{"formula": "Mo3SnS7Te", "sg": "P3m1", "xc": "rVV10", "density of states within about 0.4 eV of the Fermi energy [states/eV per atom]": 0.116}
{"formula": "Sc2Mn2Ni3Rh", "sg": "Fmmm, #69", "xc": "optB86b-vdW", "density of states within about 0.4 eV of the Fermi energy [states/eV per atom]": 0.610, "spin polarization near the Fermi level [%]": -45.87, "maximum atom-resolved spin moment [μ_B]": 3.549}
{"formula": "HfTi4S4Se6", "sg": "P3m1, #156", "xc": "HSE06+D3(BJ)", "density of states within about 0.4 eV of the Fermi energy [states/eV per atom]": 0.164, "GH [GPa]": 36.61, "Young's modulus (Voigt–Reuss–Hill average) [GPa]": 87.26, "C11 [GPa]": 143.4, "C12 [GPa]": 27.38, "C13 [GPa]": 13.25}
{"formula": "BaPt5", "sg": "P6/mmm, #191", "xc": "HSE06 hybrid DFT", "density of states within about 0.4 eV of the Fermi energy [states/eV per atom]": 0.532}
{"formula": "rock salt scandium(III) nitride", "xc": "AM05", "density of states within about 0.4 eV of the Fermi energy [states/eV per atom]": 0.043}
{"formula": "RuAl5", "sg": "I4/mcm, #140", "xc": "DFT (PBEsol)", "density of states within about 0.4 eV of the Fermi energy [states/eV per atom]": 0.453}
{"formula": "W3Rh5", "sg": "Amm2, #38", "xc": "HISS+SOC", "density of states within about 0.4 eV of the Fermi energy [states/eV per atom]": 0.499}
{"formula": "Sn2Si3Ge3", "sg": "Pm", "xc": "r2SCAN+rVV10", "density of states within about 0.4 eV of the Fermi energy [states/eV per atom]": 0.042}
{"formula": "HfZrNb2V4Ge4", "sg": "I4mm", "xc": "vdW-DF2", "density of states within about 0.4 eV of the Fermi energy [states/eV per atom]": 0.509}
{"formula": "Zr2ScAl9", "sg": "P-3m1, #164", "xc": "HSEsol", "density of states within about 0.4 eV of the Fermi energy [states/eV per atom]": 0.296}
{"formula": "NiPdIn2", "sg": "P4/mmm, #123", "xc": "HSE06 hybrid DFT", "density of states within about 0.4 eV of the Fermi energy [states/eV per atom]": 0.332}
{"formula": "NbReMo2Se8", "sg": "Pmm2, #25", "xc": "r2SCAN meta-GGA", "density of states within about 0.4 eV of the Fermi energy [states/eV per atom]": 0.399}
{"formula": "SrAg2GeSi", "sg": "Fmm2, #42", "xc": "DFT (PBEsol)", "density of states within about 0.4 eV of the Fermi energy [states/eV per atom]": 0.318}
{"formula": "GeSn2", "sg": "P3m1", "case": "+4.5% uniaxial strain along [0001]", "xc": "revTPSS", "density of states within about 0.4 eV of the Fermi energy [states/eV per atom]": 0.170}
{"formula": "HfTaPd10", "sg": "C2/m, #12", "xc": "vdW-DF-cx", "density of states within about 0.4 eV of the Fermi energy [states/eV per atom]": 0.504}
{"formula": "Mg3PtPd2", "sg": "P4/mmm, #123", "xc": "DFT (PBEsol)", "density of states within about 0.4 eV of the Fermi energy [states/eV per atom]": 0.258}